Computed values

According to DFT (PBEsol), Ba2SrSn3O9 (Cmmm) has a CBM effective mass of 0.17 m_0.
According to PBE+U, Ba4NbV6O16 (I-43m) has a net spin moment of 0.41 Bohr magnetons per atom.